DFT results

(100) In2STe2 surface (Imm2), 6.5 Å thin film | hybrid DFT (HSE06) | electron affinity 3.85 eV
In6P3AsSb2 (Pm) | DFT (r2SCAN) | lattice constant a 7.547 Å | lattice constant b 4.349 Å | lattice constant c 10.65 Å
(110) Mg3PtAu2 surface (P4/mmm), 11.2 Å thin film | hybrid DFT (HSE06) (remark: doubtful) | density of states within about 0.2 eV of the Fermi level 0.298 states/eV per atom
cubic inverse perovskite Ba3SnN, neutral Sn self-interstitial, 40-atom supercell, elemental reference states | hybrid DFT (HSE06) (remark: doubtful: it includes the strain energy of another functional's geometry) | formation energy -1.27 eV
YScPt4Al2 (P-6m2), neutral Al vacancy, supercell size: 32 atoms | HSE03 | density of states within about 0.4 eV of the Fermi level 0.432 states/eV per atom
Hf6Rh8NiPt (I4/mmm) | AM05 | density of states within about 0.4 eV of the Fermi level 0.545 states/eV per atom
(010) Pb4Cd2S3Se3 surface (C2/m), 12.4 Å thin film | DFT (PBEsol) | ionization energy 4.55 eV
(010) YPtAg surface (Cmcm), 14.3 Å thin film | BEEF-vdW | density of states within about 0.2 eV of the Fermi level 0.472 states/eV per atom
CoPtF6 (R-3), Co-site Ni, on 1 of 4 sublattice sites | B3PW91 | computed widest gap near the Fermi level 3.386 eV | computed gap between filled and empty levels 3.386 eV | net spin moment of the cell 11 μB | largest spin moment on one atom 2.756 μB
(001) Au5Zn2Ga2 surface (C2/m), 10.5 Å thin film | hybrid DFT (HSE06) (remark: doubtful) | density of states within about 0.2 eV of the Fermi level 0.206 states/eV per atom
(001) wolframite-type NiMoO4 surface, 7.3 Å thin film | hybrid DFT (HSE06) (remark: not the ground state) | largest spin moment on one atom 1.703 μB
1T-VS2 (P-3m1), vanadium-site Mo, on 1 of 9 sublattice sites | PBEsol+DMFT | largest lasting moment of a d shell in the paramagnet 0.312 μB | largest instantaneous moment of a d shell 1.815 μB